DFT results

compound & symmetry & system & theory & remark & result & observed \\
\hline
ZrPt2 & I4/mmm & - & r2SCAN+D3(BJ)+SOC & - & calculated VBM–CBM gap 0.00 eV & - \\
4H-Ge & P63/mmc & -2.4% uniaxial strain along [11-20] & QSGW & doubtful & calculated VBM–CBM gap 0.52 eV & - \\
In2AgZn & Pm & - & HSE06 & - & ΔEf 0.01 eV/atom & - \\
barium cuprate & Cmcm & - & r2SCAN & doubtful: a missing or small moment may come from starting with too little spin, or none & calculated VBM–CBM gap 0.00 eV & - \\
delafossite AgInO2 & R-3m & -3% uniaxial strain along [11-20] & DSH & - & calculated VBM–CBM gap 2.29 eV & unstrained AgInO2 (α, delafossite, R-3m): band gap = 1.9 eV \\
Ni2CuAl & P4/mmm & - & HSE03 & - & cell volume per atom 11.3 Å^3/atom & - \\
WNi3Cu2 & P4/mmm & - & r2SCAN & - & volumetric mass density 11.57 g/cm³; mean NN distance 2.479 Å; lattice parameter along the a axis 2.642 Å; average distance from the Cu site to its 12 nearest neighbors 2.521 Å & - \\
Mo3WO12 & P1 & - & HSE06 & doubtful & mh* (harmonic average over directions) 1.586 m_e & - \\